First-principles data

- water impurity in amorphous InGaZnO4 (one extra H2O, in molecular form or as two OH groups), at a site beside a void where it rests at charge 0 as two hydroxyls, with O bonded to Ga at 1.83 Å, Zn at 1.92 Å, and O bonded to Ga at 1.91 Å, In at 2.11 Å: HSE06 (relaxed in HSE06) (remark: a learned potential made the glass; not checked against measurements, and a related check on crystals missed; one site in one model; includes a lasting rearrangement of the glass) ΔE(molecule → 2 OH) -0.62 eV
- gaseous AlF(NH2)2, name: diamidofluoroaluminium: ωB97M-V//ωB97X-D3(BJ) energy change of the cation on relaxation from the neutral geometry -0.24 eV